Simulation summary

r2SCAN+D3(BJ) gives Re2MoS3Se2Te in Cm a mean atomic volume of 20 Å^3/atom.

PET-MAD-S 1.6 (machine-learned potential) predicts that LaAl2Si2 in P-3m1 has a mean atomic volume of 22 Å^3/atom.